DFT results

[DFT-PBEsol] Mg3Se2Te (Cc) (remark: doubtful): harmonic average of the effective mass of holes over crystal directions = 0.888 mₑ